Crystal & Symmetry & Case & Functional & Result & experiment \\
\hline
monoclinic AlBe$_2$LiS$_4$ & Pc & temperature: 500 & Boltzmann equation in r2SCAN & isotropic average of the lattice thermal conductivity tensor at 500 K (Boltzmann transport, r2SCAN meta-GGA) 14.05 W/(m K); lowest principal lattice thermal conductivity at 500 K from the phonon Boltzmann equation with r2SCAN force constants 12.57 W/(m K); max-to-min anisotropy ratio of the phonon thermal conductivity at 500 K from r²SCAN BTE calculations 1.23; ⟨Γ/ω⟩ (phonon BTE, r2SCAN, 500 K) 1.43 %; Wigner coherence term as a fraction of the total lattice thermal conductivity at 500 K (r2SCAN, Boltzmann transport) 1.65 % & - \\
thallium indium sulfide-II & - & - & GGA-PBEsol & heat of formation -0.5 eV per atom & - \\
orthorhombic ScSbO$_3$ & Pnma & - & r²SCAN & heat of formation -2.5 eV per atom & - \\
rhombohedral SnSb$_2$Se & R3m & - & HSE06+D3 & magnetization M 0.0 μ_B/atom & - \\
CsTiMoO4(AsO4) & P3 & - & r²SCAN & magnetization M 0.0 μ_B/atom & - \\
tetragonal BaMn$_2$VO$_8$As & I$\bar{4}$2d & - & r2SCAN+U & crystal density 4.84 g cm⁻³; formation energy ΔE$_{cp}$ relative to the most competing phases -6 meV atom⁻¹ & - \\
monoclinic ReMoSi$_2$ & P2$_1$ & (11$\bar{1}$)-oriented surface & r²SCAN & γ$_{surf}$ 2.4 J m⁻² & - \\
orthorhombic Co$_2$VTaSi$_2$ & Pmn2$_1$ & - & r²SCAN & bulk modulus 220 GPa & - \\
rhombohedral Ti$_4$SiC$_3$ & R$\bar{3}$m & (01$\bar{1}$5)-oriented surface & r²SCAN & γ$_{surf}$ 2.3 J m⁻² & - \\
tetragonal Ga$_3$Mo$_2$Ta$_7$ & P4$_2$/mmc & (210)-oriented surface & r²SCAN & γ$_{surf}$ 2.3 J m⁻² & - \\
W2Se3S & R3m & (11-20) surface & r2SCAN+rVV10 & γ$_{surf}$ 1.9 J m⁻² & - \\
tetragonal CuNi$_8$ & I4/mmm & transition: Curie & r2SCAN linear response & MFA Curie temperature from linear-response J$_{ij}$ 792 K; paramagnetic Curie temperature θ$_p$ from linear-response theory 791 K; magnon bandwidth from linear-response theory 906 meV & - \\
trigonal Zr$_2$CaN$_3$ & P$\bar{3}$m1 & (10$\bar{1}$2)-oriented surface & r²SCAN & electron work function 1.9 eV & - \\
hexagonal W$_2$TiC$_3$ & P6$_3$/mmc & spin-orbit: if heavy & the Boltzmann equation for a metal (on r2SCAN's electron-phonon coupling, with PBEsol's spin-orbit correction) & resistivity due to electron-phonon scattering at 300 K 28.76 μΩ·cm; lowest principal value of ρ$_e$-ph at 300 K from r2SCAN with any correction for spin-orbit interaction 24.03 μΩ·cm; ρ$_{max}$/ρ$_{min}$ over directions (r2SCAN, SOC-corrected where applicable) 1.98; r2SCAN electron mean free path at 300 K, including any spin-orbit correction 14.1 nm; electron Drude lifetime τ$_D$ at T = 300 K from r2SCAN, with spin–orbit correction if any 28.7 fs; 300 K resistivity of 8-nm-wide square nanowires from r2SCAN, corrected for spin-orbit interaction where applicable 51.5 μΩ·cm & - \\
AuAlSi2As4 & I-4 & - & r²SCAN & V/N 22 Å³/atom & - \\
Mn7RuO16 & Cmmm & - & r2SCAN+U & bulk modulus 244 GPa & - \\
Sn2TeSe & Pmc21 & temperature: 900, bands: hse06, carriers: electrons, doping: 19 & AMSET without the carriers' screening of phonons (r2SCAN's bands fitted to HSE06's, with spin-orbit coupling) & polar optical phonon (POP) fraction of intrinsic electron scattering at 900 K 78 %; polar optical phonon scattering rate of electrons in the pure crystal at 900 K 134.7 per ps; Seebeck coefficient calculated with AMSET at 900 K and an electron concentration of 10¹⁹ cm⁻³ -430 uV/K & - \\
Mg2Cd2Te3I2 & I-4m2 & - & rev-vdW-DF2 & calculated minimum direct band gap 1.53 eV & - \\
orthorhombic ZnCdBaAs$_2$ & Pnma & - & HSE06+D3 & calculated minimum direct band gap 1.01 eV; crystal density 6.46 g cm⁻³; formation energy ΔE$_{cp}$ relative to the most competing phases 21 meV atom⁻¹ & - \\
Ti2Co2SnTe & I-42d & (110) surface, no spin & r2SCAN+rVV10 & γ$_{surf}$ 2.1 J m⁻² & - \\
orthorhombic WTiSi$_4$ & F222 & spin-orbit: if heavy & the bands' velocities (r2SCAN, with PBEsol's spin-orbit correction) & Drude plasma frequency calculated with r2SCAN 3.30 eV & - \\
triclinic ReRb$_3$O$_5$ & P$\bar{1}$ & gap: HSE06, wavelength: 589, thickness: 500 & r2SCAN with independent particles and HSE06's gap & polarization-dependent absorption edge shift 0.07 eV; linear absorption coefficient at a wavelength of 589 nm 0.00 per μm; maximum theoretical power conversion efficiency (PCE) of a solar absorber layer 500 nm thick 0.0 %; high-frequency dielectric constant ε$_∞$ in the independent-particle approximation 3.07; Abbe value 24.7 & - \\
orthorhombic ZnHgAsCl & Pna2$_1$ & - & r²SCAN & heat of formation -0.6 eV per atom & - \\
cubic Al$_3$GaP$_4$ & P$\bar{4}$3m & - & r²SCAN & EPC constant λ at a p-type doping level of 0.1 holes/atom (r2SCAN) 0.37; Allen–Dynes log-average phonon frequency (0.1 holes/atom, r2SCAN) 23.3 meV; anisotropic T$_c$ at a doping of 0.1 holes per atom (r2SCAN) 0.5 K; superconducting T$_c$ at 0.1 holes/atom (r2SCAN) 0.5 K & - \\
monoclinic V$_3$LaO$_9$ & P2$_1$/m & - & r²SCAN & magnetization M 0.0 μ_B/atom & - \\
tetragonal Ti$_4$MgN$_5$ & I4/m & spin-orbit: if heavy & r²SCAN & r2SCAN logarithmically averaged phonon energy ħω_log, with the spin-orbit coupling correction if any 37.1 meV; clean-limit London penetration depth (r2SCAN, with any spin-orbit correction) 47 nm; intrinsic coherence length ξ$_0$ (r²SCAN, SOC-corrected where applicable) 274 nm; superconducting gap variation across the Fermi surface (r2SCAN, SOC-corrected where applicable) 75 %; electron–phonon coupling constant times mean square phonon energy (r2SCAN, including any spin–orbit correction) 949 meV² & - \\
orthorhombic CdBeAs$_4$ & F222 & - & r2SCANh & calculated minimum direct band gap 2.03 eV; crystal density 5.45 g cm⁻³; formation energy ΔE$_{cp}$ relative to the most competing phases 119 meV atom⁻¹ & - \\
trigonal CdErRbCl$_6$ & P312 & - & r2SCAN+rVV10 & V/N 33 Å³/atom & - \\
trigonal lithium vanadium oxyfluoride (Li$_2$VO$_2$F) & P$\bar{3}$m1 & - & r2SCAN+U & G 72 GPa; Young's modulus 178 GPa & - \\
AgCuGa2Te2Se2 & C2 & - & r2SCAN+rVV10 & crystal density 5.86 g cm⁻³; formation energy ΔE$_{cp}$ relative to the most competing phases 34 meV atom⁻¹; cohesive energy per atom 3.37 eV per atom & - \\
wurtzite aluminium nitride & P6$_3$mc & temperature: 300, grain: 20 & Boltzmann equation in r2SCAN+rVV10 & isotropic average of the lattice thermal conductivity tensor at 300 K (Boltzmann transport, r2SCAN meta-GGA) 346.40 W/(m K); lowest principal lattice thermal conductivity at 300 K from the phonon Boltzmann equation with r2SCAN force constants 320.41 W/(m K); max-to-min anisotropy ratio of the phonon thermal conductivity at 300 K from r²SCAN BTE calculations 1.12; ⟨Γ/ω⟩ (phonon BTE, r2SCAN, 300 K) 0.20 %; Wigner coherence term as a fraction of the total lattice thermal conductivity at 300 K (r2SCAN, Boltzmann transport) 0.00 %; mean phonon thermal conductivity κ$_{ph}$ at 300 K and 20 nm grain size calculated using r2SCAN with van der Waals corrections 36.7 W/(m K) & thermal conductivity = 180 W/(m K) (ceramic, sintered) \\
CaMg2P2 & P-3m1 & - & r2SCAN+rVV10 & heat of formation -1.1 eV per atom & - \\